At the r2SCAN+D4 level, HgMo₂O₇ (Cmc2₁) shows an incompressibility of 55 GPa.